r²SCAN, of the electrons alone, at long wavelengths gives Na2BaUOS4 (Pm) a refractive index of 2.476 and a Δn of 0.375.